Rb2KSc(BO3)2 (space group P-3m1) / r²SCAN / ρ: 3.68 g/cm3 / atomisation energy per atom: 5.61 eV per atom